DFT results

formula & case & functional & conduction band minimum below the vacuum level [eV] \\
\hline
InTe & 2D form & DFT (LDA) & 3.98 \\